At the DFT-HSE06 level, Co on Al's site in wurtzite AlN in P63mc (charge 0, spin 2, about Cs symmetry, nucleus: Al with 4 N at 1.88 to 1.90 Å, 3.13 Å from the atom with the most spin, mean of 2 alike) (remark: the isotropic part lacks core polarization) shows an aluminum-27 A-tensor principal value closest to zero of 0.26 MHz, a ²⁷Al principal hyperfine constant Aii (middle in magnitude) of 0.62 MHz and a largest-magnitude principal value of the ²⁷Al hyperfine tensor of 2.30 MHz.

According to DFT-HSE06, the C-La pair (C(Al)–La(Al)) in alpha-Al2O3 in R-3c (charge +2, spin 1/2, about C1 symmetry, nucleus: Al with 6 O at 1.84 to 1.97 Å, 3.75 Å from the atom with the most spin) (remark: the isotropic part lacks core polarization) has an aluminum-27 A-tensor principal value closest to zero of 7.96 MHz, a ²⁷Al principal hyperfine constant Aii (middle in magnitude) of 8.06 MHz and a largest-magnitude principal value of the ²⁷Al hyperfine tensor of 22.4 MHz.